Calculated properties

alpha-CsCl (Pm-3m), (110) surface, 8.6 Å film by revPBE => EA 0.95 eV
AgGaSeTe (Cm, #8), (010) surface plane, slab thickness = 4.0 Å by r2SCAN+rVV10 => EA 4.35 eV
AlN, (10-10) surface plane, slab thickness = 5.4 Å by PBE => EA 3.12 eV [experimental value: AlN (P63mc): electron affinity = 1.9 eV]
baddeleyite-type HfO2, (001) surface plane, slab thickness = 7.8 Å by HSEsol (remark: doubtful: the cells may differ in a second way, such as a distortion that only some of them made, so their differences needn't come from the stated change) => EA 2.61 eV [experimental value: HfO2 (phase not stated): electron affinity = 2.7 eV]
ordered In0.25Ga0.25Al0.5Sb (Cm, #8), (010) surface plane, slab thickness = 11.0 Å by PBE+D3 => EA 3.96 eV
Bi2Se2Te, 2D form by PBEsol => EA 4.98 eV
wurtzite ZnSe (P6_3mc, #186), (10-10) surface plane, slab thickness = 7.0 Å by PBEsol => EA 3.98 eV [experimental value: ZnSe (cubic, F-43m): electron affinity = 4.09 eV]
SrCa2F6 (P-3m1, #164), (10-10) surface plane, slab thickness = 13.6 Å by r2SCAN => EA 0.93 eV
BiSb3Te6, 2D form by HSE06@PBE => EA 4.04 eV
tetradymite-type Sb2SeTe2, 2D form, 1 ML by r2SCAN+D3(BJ) => EA 4.13 eV
ordered Mg0.5Zn0.5Se (R3m, #160), (11-20) surface plane, slab thickness = 16.6 Å by LDA => EA 4.29 eV
CaMg2Bi2 (P-3m1, #164), (0001) surface plane, slab thickness = 15.2 Å by PBEsol => EA 3.14 eV